Calculated properties

[rev-vdW-DF2] unpassivated (110) face of rutile-structured SnO2, ordered monolayer of the carboxylic acid C13H23F3O2 (R-COOH → RCOO* + H*, R = 12,12,12-trifluorododecyl, H* on a surface anion), molecular coverage 3.11 nm⁻², 2 per periodic cell (remark: this kind of calculation missed its lab check; sensitive to the slab's thickness; such tilts were far too large): tail tilt ⟨θ⟩ from the surface normal = 56 degrees